[SrCl(H2O)7]⁺ in aqueous solution (square antiprismatic, singlet) was studied in B3LYP-D4/C-PCM with no outer waters, where its Sr–Cl bond length equals 3.034 Å, its min. Sr–water bond length equals 2.603 Å and its length of the longest strontium–water bond equals 2.677 Å.